Simulation summary

ZrIrRhIn (space group I-4m2) was studied in PBEsol+DMFT, where its largest lasting moment of a d shell in the paramagnet equals 0.040 μB, its largest instantaneous moment of a d shell equals 1.192 μB and its mass enhancement of the quasiparticles equals 1.039.
Within BEEF-vdW, CsTlZrF6 (space group P312) is found to have a volume of 24.9 Å³ per atom.
VCoSi (space group F-43m) (+2.4% biaxial strain in the (001) plane, other dimensions held) was studied in PET-OMat-S (machine-learned potential), where its lowest optical phonon at the zone centre (negative if imaginary) equals 265.7 cm⁻¹.
Na2Li2BaP2 (space group R-3m) was studied in PET-OMAD-S (machine-learned potential), where its elastic constant C44 equals 24.29 GPa, its Poisson's ratio (Hill average) equals 0.200, its longitudinal speed of sound in a polycrystal equals 4.938 km/s, its transverse speed of sound in a polycrystal equals 3.023 km/s and its elastic Debye temperature equals 354.9 K.
Within DFT-PBEsol, Ge4Si3C (space group Pm) (-1.2% biaxial strain in the (100) plane) (remark: without LO-TO splitting) is found to have a highest zone-center phonon of 596 cm⁻¹.
Within DFT-r2SCAN, ordered Ba0.5Sr1.5MgSb2 (space group Cm) is found to have a volume of 35.6 Å³ per atom.
Hf2Ta3Pt (space group R-3m) was studied in DFT-PBEsol, where its density of states within about 0.2 eV of the Fermi level equals 0.695 states/eV per atom, its shear modulus (Hill average) equals 81.21 GPa, its Young's modulus (Hill average) equals 213.3 GPa, its elastic constant C11 equals 289.8 GPa, its elastic constant C12 equals 117.9 GPa and its elastic constant C13 equals 146.4 GPa.
In the lab, unstrained NiWO4 (wolframite, P2/c) shows a band gap of 2.97 eV. Within DFT-HSE06, wolframite NiWO4 (+2% biaxial strain in the (001) plane, other dimensions held) (remark: not the ground state) is found to have a calculated band gap of 3.78 eV.
CaMg2Pt3 (space group P4/mmm) was studied in DFT-HSE06, where its volume equals 17.0 Å³ per atom.
Within r2SCAN+D3(BJ), ordered MgS0.25Te0.75 (space group Amm2) is found to have an electron effective mass of 0.28 electron masses.
Within DFT-r2SCAN, Ru5Rh3 (space group Amm2) is found to have a volume of 13.6 Å³ per atom.
WRuAg2 (space group I-4m2) was studied in DFT-r2SCAN, where its volume equals 15.5 Å³ per atom.